Computed values

AgP2BiSe6, 2D slab | HSE06@PBE (remark: doubtful) | electron affinity χ: 4.0 eV